Computed values

gas-phase dissociation OsMe3 → OsMe2 + CH3 by ωB97M-V//ωB97X-D3(BJ) (remark: not checked against measurements) → bond dissociation energy at 0 K 2.60 eV
reaction cyclo[CH(SiH)CHCHCHCH]* → cyclo[CH(Si)CHCHCHCH]* + H* on Si-terminated TiSi(210) (axes b < c < a) by rev-vdW-DF2 → Si-H distance in the transition state (breaking bond) 2.09 Å, magnitude of the transition state's imaginary frequency (rigid slab) 468 cm-1, net Bader charge on the adsorbate in the transition state -0.75 e, zero-point correction to the forward barrier -0.06 eV
gas-phase reaction W(NMe2)6 → WH(NMe2)5 + MeN=CH2 by PBE0-D3(BJ) → magnitude of the transition state's imaginary frequency 290 cm-1, C-H distance in the transition state (breaking bond) 1.407 Å, W-N distance in the transition state (breaking bond) 3.100 Å, W-H distance in the transition state (forming bond) 1.780 Å
wz-GaN:Sc (41.7 at.% of cations) with Sc in unbroken [0001] columns, fully relaxed Ga28Sc20N48 supercell by HSE06 on r2SCAN+rVV10 geometries (remark: this method missed its lab check) → calculated band gap (counting any defect levels) 3.94 eV